Relaxed structures from a DFT study of the aqueous cleavage of the W-O bond of WO2(OH)-OWO2OH (a cluster model of WO3) by water; no further explicit waters, hydrolysis

They can include metastable forms and fragments. Learned potentials proposed many of the starting structures.

The reactants' complex (4 H, 8 O and 2 W atoms, singlet), relaxed in B3LYP-D4 in a continuum of water:
14
pbc="F F F"
O 1.926 0.521 2.581
W 0.467 -0.179 1.98
O -0.776 1.032 2.046
O -0.075 -1.638 3.034
O 0.687 -0.645 0.186
W 0.674 0.03 -1.632
O -0.528 -0.331 -3.067
O 1.995 -0.91 -2.234
O 1.235 1.661 -1.67
O -1.372 0.892 -0.844
H 0.554 -2.112 3.607
H -1.317 0.226 -3.178
H -2.119 0.272 -0.899
H -1.35 1.183 0.09

The products' complex (4 H, 8 O and 2 W atoms, singlet), relaxed in B3LYP-D4 in a continuum of water:
14
pbc="F F F"
O 1.081 -2.471 2.71
W 0.58 -1.416 1.436
O -0.161 0.132 2.185
O -0.67 -2.303 0.361
O 1.965 -0.989 0.463
W -0.436 1.034 -1.535
O -1.263 -0.495 -1.637
O -0.844 1.99 -2.91
O -0.95 1.838 0.101
O 1.409 0.745 -1.564
H -0.938 -1.796 -0.451
H -1.103 2.796 0.181
H -0.416 0.856 1.56
H 1.746 0.078 -0.902
